First-principles data

FePd₂Ni₅(100) surface (I4/mmm) (5.5 Å slab) was studied in DFT-PBEsol, where its net spin moment equals 0.9 μB per atom.

Hf2VSe6 (R-3) was studied in r2SCAN+rVV10 (remark: doubtful: the cells may be in different spin or electronic states, so their differences needn't come from the stated change), where its net spin moment equals 0.1 μB per atom.

Within r2SCAN+rVV10, MgMn₂Rh₃(101) surface (P4/mmm) (11.4 Å slab) is found to have a net spin moment of 1.5 μB per atom.

Within r2SCAN+rVV10, Cu₃NiO₄ (Fmmm) is found to have a net spin moment of 0.3 μB per atom.